Calculated properties

Calculations on Si₂Cl₆ on the 2×1 reconstructed Ge(100) surface terminated by one H per dimer atom (0.78 intact molecules per nm²) with r²SCAN+rVV10 yield a net Bader charge on the adsorbate of -0.06 e and a vacuum level shift on adsorption of 0.09 eV.